Calculated properties

FeGa (Pm-3m, cubic); HSE06 hybrid DFT (remark: doubtful: the run may have ended in a false, metastable or unconverged electronic or spin state); maximum local spin moment 3.093 Bohr magnetons
Cd6S5Se (C222); DFT-LDA (remark: doubtful: it includes the strain energy of another functional's geometry); formation energy per atom -0.64 eV atom⁻¹